Calculated properties

Compound, System, Functional, Remark, Oxygen-17 quadrupolar coupling C_Q [MHz]
InGaZnO4 in the amorphous phase, "O atom (bonded to 1 In, 1 Ga and 1 Zn; 3.94 Å from the defect) at interstitial H (charge -1; as a hydroxyl; nearest metals Zn at 2.6 Å, Zn at 2.7 Å, In at 2.7 Å, In at 2.9 Å and Zn at 3.4 Å)", LAK on r²SCAN geometries, "such values missed their lab check; a learned potential made the glass; it may ionize in a larger cell; metals trap two of the electrons, and in HSE06 such forms are almost never as stable as charge +1", 5.27